DFT results

crystal  symmetry  case  theory  remark  result
ordered CdSe0.8S0.2  P3m1  Sb at the S position  r²SCAN+rVV10, against HSE06's band edges  -  acceptor ionization energy 0.82 eV; depth of the deepest CTL from the closest band edge 0.75 eV; photon energy ħω_max at the maximum of the defect emission band 0.43 eV; classical energy barrier to non-radiative capture at the defect 0.15 eV
ordered Sn0.5Ge0.25Si0.25  I-42d  F in an interstitial position  a hydrogen-like model (on r²SCAN's band mass)  a hydrogen-like estimate  acceptor ionization energy 0.02 eV; depth of the deepest CTL from the closest band edge 0.02 eV
Sc2GeTe4  C2/m  Na at the Ge position  a hydrogen-like model (on r²SCAN+rVV10's band mass)  a hydrogen-like estimate  acceptor ionization energy 0.00 eV; depth of the deepest CTL from the closest band edge 0.00 eV
Al7YN8  Cm  Ca at the Y position  r²SCAN, against HSE06's band edges  -  acceptor ionization energy 1.39 eV; depth of the deepest CTL from the closest band edge 1.39 eV; photon energy ħω_max at the maximum of the defect emission band 2.42 eV; classical energy barrier to non-radiative capture at the defect 2.05 eV
calcite-type InBO3  -  Mg at the In position  r²SCAN, against HSE06's band edges  -  acceptor ionization energy 1.21 eV; depth of the deepest CTL from the closest band edge 1.21 eV
ordered Cd0.875Zn0.125Te  F-43m  K at the Cd position  r²SCAN+rVV10, against HSE06's band edges  -  acceptor ionization energy 0.55 eV; depth of the deepest CTL from the closest band edge 0.55 eV; photon energy ħω_max at the maximum of the defect emission band 0.84 eV; classical energy barrier to non-radiative capture at the defect 0.81 eV
CaBaSi  Pnma  N in an interstitial position  r²SCAN, against HSE06's band edges  -  acceptor ionization energy 0.35 eV; depth of the deepest CTL from the closest band edge 0.32 eV
Ir3Si5  P2_1/c  Ga at the Si position  a hydrogen-like model (on r²SCAN's band mass)  a hydrogen-like estimate  acceptor ionization energy 0.01 eV; depth of the deepest CTL from the closest band edge 0.01 eV
Ti2ZrPb3O9  Pmm2  Ga at the Zr position  r²SCAN, against HSE06's band edges  -  acceptor ionization energy 0.33 eV; depth of the deepest CTL from the closest band edge 0.33 eV; photon energy ħω_max at the maximum of the defect emission band 2.00 eV; classical energy barrier to non-radiative capture at the defect 0.95 eV
Ag2ZnC2O6  R-3  B at the C position  r²SCAN, against HSE06's band edges  -  acceptor ionization energy 1.30 eV; depth of the deepest CTL from the closest band edge 1.30 eV
Mo2Ba3O9  R-3c  Hf at the Mo position  r²SCAN, against HSE06's band edges  -  acceptor ionization energy 1.48 eV; depth of the deepest CTL from the closest band edge 1.53 eV
ordered CdTe0.75Se0.25  P-43m  Sb at the Se position  r²SCAN+rVV10, against HSE06's band edges  -  acceptor ionization energy 0.57 eV; depth of the deepest CTL from the closest band edge 0.57 eV
uzonite (As4S5)  -  Ga at the As position  r²SCAN+rVV10, against HSE06's band edges  -  acceptor ionization energy 2.16 eV; depth of the deepest CTL from the closest band edge 0.37 eV
Mg2CdZn2Te5  I-4m2  Cu on Zn's site  r²SCAN+rVV10, against HSE06's band edges  -  acceptor ionization energy 0.77 eV; depth of the deepest CTL from the closest band edge 0.77 eV
monoclinic Dy2O3  -  Cl in an interstitial position  r²SCAN, against HSE06's band edges  4f levels left out  acceptor ionization energy 2.22 eV; depth of the deepest CTL from the closest band edge 2.22 eV
W2CuTbO8  P-1  B in an interstitial position  r²SCAN, against HSE06's band edges  4f levels left out  acceptor ionization energy 2.03 eV; depth of the deepest CTL from the closest band edge 1.26 eV